Simulation summary

HSE06 on r2SCAN geometries predicts that an In atom (bonded to 6 O; to 5 O without the defect; 3.73 Å from the defect) at interstitial H (charge +1; as a hydroxyl; nearest metals Ga at 2.4 Å, Zn at 2.4 Å, Zn at 2.5 Å, Zn at 2.8 Å and Ga at 2.9 Å) in am-InGaZnO4 (remark: such values missed their lab check, which had only other elements; a learned potential made the glass) has a quadrupole coupling C_Q of ¹¹⁵In of 336 MHz.